First-principles data

Compound & Symmetry & Case & Theory & Remark & Energy relative to the P3121 structure [meV/atom] \\
\hline
stishovite (silicon dioxide) & - & - & PBE+D3(BJ) & - & 34.65 \\
orthorhombic gallium orthophosphate & C222$_1$, #20 & - & PBE+D4 & - & 17.16 \\
rutile titania & - & - & PBEsol & - & -112.7 \\
rock-salt HgTe & Fm-3m & started as rocksalt & PBEsol & doubtful & -7.12 \\
gray selenium (Se) & - & - & PBE+D3(BJ) & - & 0.00 \\
rock-salt mercuric selenide & Fm$\bar{3}$m, #225 & - & PET-OMAD-S (machine-learned potential) & - & 1.88 \\
alpha-quartz germanium oxide & P3$_2$21, #154 & - & LDA & - & 0.00 \\
BSbO4 & P6422 & - & PBEsol+D3 & - & 226.7 \\
tetragonal aluminum orthophosphate & I$\bar{4}$, #82 & - & PW91 & doubtful: it includes the strain energy of another functional's geometry & 4.09 \\